Simulation summary

r2SCAN+rVV10 gives one Ta atom on a perfect, vacancy-free 1T-ZrS₂ ML sheet (freestanding) (at the transition state for crossing the sheet) (remark: the spin state depends on the k-mesh) a Hirshfeld magnetic moment of Ta of 0.06 μ_B and a net spin magnetization of 1 μ_B.
r2SCAN+rVV10 predicts that single Ta atom on freestanding monolayer 1H-WSe₂ with a V_W defect (adsorption minimum, atom coming from beneath the sheet) (remark: the spin state depends on the k-mesh) has a Hirshfeld magnetic moment of Ta of 0.06 μ_B and a net spin magnetization of 1 μ_B.
r2SCAN+rVV10 predicts that one Ta atom on free-standing pristine monolayer 1T-PtSe2 (where it lands) (remark: the spin state depends on the k-mesh) has a Hirshfeld magnetic moment of Ta of 0.16 μ_B and a net spin magnetization of 1 μ_B.
r2SCAN+rVV10 predicts that one Ta atom on free-standing monolayer 1T-TiS2 with one S vacancy in the upper face (where it lands from below) (remark: the spin state depends on the k-mesh; the atom pulls one of the sheet's from its place) has a Hirshfeld magnetic moment of Ta of 0.02 μ_B and a net spin magnetization of 0.89 μ_B.
r2SCAN+rVV10 gives one Ta atom on free-standing pristine monolayer 1H-MoTe2 (at the transition state for passing through) (remark: the spin state depends on the k-mesh; the top is a crossing of two electronic states) a Hirshfeld magnetic moment of Ta of 1.95 μ_B and a net spin magnetization of 3 μ_B.